Task: estimate the LDA result for TaPt2Se2S3Te (Cm) (remark: doubtful: it includes the strain energy of another functional's geometry).
Answer: excess enthalpy over a mechanical mixture of Cm TaPt<sub>2</sub>Se<sub>5</sub>Te and Cm TaPt<sub>2</sub>S<sub>5</sub>Te -27.60 meV atom⁻¹

Q: What does LDA give for Pt2 S1 Se4 Ta1 Te1 (Cm) (remark: doubtful: it includes the strain energy of another functional's geometry)?
A: The excess enthalpy over a mechanical mixture of Cm TaPt<sub>2</sub>Se<sub>5</sub>Te and Cm TaPt<sub>2</sub>S<sub>5</sub>Te is 1.552 meV atom⁻¹.